First-principles data

## clean W(110), surface W atom (bonded to 10 W, and to 2 C of the adsorbate; 0.1 Å above the adsorbate-free surface's top heavy atom; one of 3 alike) beside intact adsorbed thiophene, surface coverage 0.88 nm⁻²
r²SCAN+rVV10 results
remark: at best metastable, as a reacted form is lower
shortest W–W bond length: 2.73 Å
maximum W–W bond length: 3.31 Å
minimum substrate–adsorbate bond length d(W–C): 2.16 Å
longest W–C bond length to the adsorbate: 2.50 Å

## adsorbed CF2 on the hydroxylated (-111) surface of monoclinic HfO2, with 2.3 terminal and 2.3 bridging OH groups per nm², coverage 0.76 per nm², reacted: split into CHF (with H from the surface, on O) and F (on Hf), 1 C-F bond opened
RPBE-D3//r²SCAN+rVV10 results
remark: not checked against measurements; other products may be lower
reactive adsorption energy relative to the gas-phase molecule (negative = exothermic): -2.51 eV

## a-InGaZnO4 (cooling rate 3 K/ps), Zn atom (bonded to 4 O; 3.48 Å from the defect) at an O vacancy holding two H (charge 0; as two H on metals; the missing O was bonded to 2 In and 1 Ga; nearest metals Ga at 1.9 Å, In at 2.0 Å, In at 2.5 Å, Zn at 3.1 Å and Ga at 3.4 Å)
HSE06 on r²SCAN geometries results
remark: such values missed their lab check; a learned potential made the glass; the sign means little, as η is near 1
⁶⁷Zn NMR quadrupolar coupling parameter C_Q: -21.5 MHz

## Ti(HF)(NH)F2 adsorbed on the N/Ti-terminated TiN(100) surface
rev-vdW-DF2 results
remark: this method missed its lab check; some starts fell apart, so it may be short-lived
formation energy (reference phases: Ti(s), HF(g), NH3(g), H2(g)): -5.53 eV

## clean Ir(111), surface Ir atom (bonded to H and 9 Ir; 0.1 Å above the adsorbate-free surface's top heavy atom) beside the adsorbed product of the step GeH4 → GeH3* + H*, surface coverage 0.98 nm⁻²
r²SCAN on r²SCAN+rVV10 geometries results
remark: the product may have lower forms
Bader effective charge of iridium in the ground state: -0.03 e
final-state Bader charge of Ir, including the core-hole charge: -0.21 e

## fluorinated α-Al2O3(0001), with 15.3 F per nm², reaction Al* + 3 F* + TMEDA(g) → Al vacancy + AlF3(TMEDA)(g) (TMEDA = tetramethylethylenediamine) at a top Al atom (originally bonded to 3 O and 3 F), 1.37 nm² cell
rev-vdW-DF2//r²SCAN+rVV10 results
remark: not checked against measurements
overall ΔE per removed atom: 2.01 eV

## the gas-phase dissociative ionization e⁻ + SiEt2Cl → SiEt2⁺ + Cl + 2 e⁻
r²SCAN-D4//ωB97X-D3(BJ) results
remark: not checked against measurements
thermodynamic threshold energy at 0 K: 11.35 eV

## vapor-phase conversion of InF3 and Si2H6 into InHF2 and SiH3SiH2F by exchange of ligands
transition-state theory with Eckart tunneling on r²SCAN-D4//ωB97X-D3(BJ) results
remark: not checked against measurements; overstated, as the saddle lies below the reactants
log10 rate constant (cm3 molecule-1 s-1, 100 °C, high-P limit): -11.8
log10 rate constant (cm3 molecule-1 s-1, 200 °C, high-P limit): -12.3
log10 rate constant (cm3 molecule-1 s-1, 300 °C, high-P limit): -12.5
log10 rate constant (cm3 molecule-1 s-1, 400 °C, high-P limit): -12.7

## Si0.5Ge0.5(100)-(2×1):H (one H per dimer atom), etch step H2O2(g) → H2O (near the surface, with no covalent bond to it) + O (on the site's neighbour Si and a further Ge), with the surface's Si-Ge parted (the first reaction of H2O2 near the Si-Si back bond of (*Ge)(*GeH)(*Si)SiH), at a site with one Si that starts bonded to Si at 2.36, Si at 2.36, Si at 2.39 and Ge at 2.41 Å, 1.22 nm² cell
r²SCAN+rVV10 results
remark: one random arrangement of the alloy
change in the slab's outward dipole per simulation cell on going from the unreacted surface to the saddle point: 0.08 e Å
q_Hirshfeld(reacting Si, TS): 0.05 e
μ_⊥(products adsorbed) − μ_⊥(initial surface) per cell, positive toward the vacuum: -0.01 e Å

## the reaction MoI2* + H* → MoI* + HI* on Mo(111)
RPBE//rev-vdW-DF2 results
remark: this method puts whole depositions too far uphill
energy change of the surface reaction, each species adsorbed on its own: 2.39 eV

## Mg-substituted wurtzite ZnO (33.3% cation-site substitution), (0001) film, +1% epitaxial strain, one Zn32Mg16O48 SQS supercell, single-domain state
r²SCAN+rVV10 results
remark: not checked against measurements
elastic stiffness coefficient c11 (Voigt notation): 204 GPa
elastic stiffness coefficient c12 (Voigt notation): 120 GPa
elastic stiffness coefficient c13 (Voigt notation): 108 GPa
elastic stiffness coefficient c33 (Voigt notation): 173 GPa
elastic stiffness coefficient c44 (Voigt notation): 46 GPa

## β-ZrF4(100), reaction Zr(OiPr)2* + 2 F* → Zr vacancy + ZrF2(OiPr)2(g) at a top Zr atom (originally bonded to 6 F), 1.54 nm² cell
RPBE//r²SCAN+rVV10 results
remark: not checked against measurements; a state may be metastable
ΔE_des of the etch product: 0.44 eV